Calculated properties

Te(10-10) deposited on c-BN(100); r2SCAN+rVV10; shortest distance across: 2.29 Å
BaAu2P4(001) deposited on cubic LaAlO3(110); r2SCAN+rVV10; shortest distance across: 2.57 Å
InSe(0001) (P63/mmc) deposited on SiC2N4(100); r2SCAN+rVV10; shortest distance across: 2.51 Å
Mo2C(010) deposited on cubic CdS(110); r2SCAN+rVV10; shortest distance across: 2.18 Å; interface dipole: -0.24 eV